| crystal | case | functional | kinetic energy of SiCl along the surface normal at t = 112.3 fs [eV] | kinetic energy of SiCl along the surface normal at t = 146.8 fs [eV] |
|---|---|---|---|---|
| silicon (100)-(2×1) with coadsorbed OH and H (one of each per dimer, non-alternating along the row) after replacement of OH with chlorine to a coverage of 0.8 × 10¹⁴ atoms/cm² | recoil ejection of SiCl from the surface, 10.16 eV center-of-mass recoil of SiCl along the outward normal, with its Si atom 2.10 Å below the highest atom and 3 Si-Si bonds to the substrate, cell area 1.18 nm², T = 0 K, one trajectory | r²SCAN molecular dynamics | 0.86 | 0.58 |